Simulation summary

At the HSE06 level, Pb2HoBiO6 in R3 (remark: 4f levels left out) shows a theoretical electronic band gap of 3.06 eV. According to r2SCAN+rVV10, tetragonal silver aluminum sulfide AgAlS2 in P-4m2, No. 115 has a crystal density of 3.95 g cm⁻³, a ΔE vs. competing phases of 37 meV atom⁻¹ and an atomization energy per atom of 4.13 eV per atom. Experimentally, AgAlS2 (chalcopyrite, I-42d) has a density of 3.94 g/cm³. At the r2SCAN level, hexagonal scandium titanium boride ScTi2B6 in P6/mmm, No. 191 shows a r2SCAN product of volumetric thermal expansion coefficient and isothermal bulk modulus at 300 K of 3.61 MPa/K. At the a calculation of effective masses (r2SCAN on HSE06+D3's structure, without spin-orbit coupling) level, monoclinic ordered Hf0.5Zr0.5Se3 in Pm, No. 6 shows a depth of the highest opposite-spin valence state below the valence band maximum of 0.00 eV.